Simulation summary

DFT-r2SCAN gives orthorhombic Nb$_3$AlC in Cmcm a bare conduction-electron plasma energy E$_p$ of 3.40 eV, a smallest principal Drude plasma energy ħω_p of 2.26 eV, a lowest-energy plasmon of 20.01 eV, a solar energy absorption of an opaque layer of 45 %, a visible transmittance T$_{vis}$ at a film thickness of 10 nm of 22 % and a hyperbolic bandwidth of 0.00 eV.
DFT-r2SCAN predicts that orthorhombic Sr$_2$IrPtAl$_4$ in Amm2 has a bare conduction-electron plasma energy E$_p$ of 4.04 eV, a smallest principal Drude plasma energy ħω_p of 2.70 eV, a lowest-energy plasmon of 13.78 eV, a plasmonic quality factor −ε$_1$/ε$_2$ at 633 nm of 0.68, a solar energy absorption of an opaque layer of 43 % and a visible transmittance T$_{vis}$ at a film thickness of 10 nm of 46 %.
DFT-r2SCAN gives tetragonal LaMgSn$_6$ in P4/mmm a bare conduction-electron plasma energy E$_p$ of 5.79 eV, a smallest principal Drude plasma energy ħω_p of 5.66 eV, a lowest-energy plasmon of 13.29 eV, a plasmonic quality factor −ε$_1$/ε$_2$ at 633 nm of 1.2, a solar energy absorption of an opaque layer of 20 % and a visible transmittance T$_{vis}$ at a film thickness of 10 nm of 16 %.
DFT-r2SCAN predicts that SrCaAg2 in P4/mmm has a bare conduction-electron plasma energy E$_p$ of 5.68 eV, a lowest-energy plasmon of 7.13 eV, a plasmonic quality factor −ε$_1$/ε$_2$ at 633 nm of 0.18, a solar energy absorption of an opaque layer of 35 %, a visible transmittance T$_{vis}$ at a film thickness of 10 nm of 40 % and a hyperbolic bandwidth of 0.00 eV.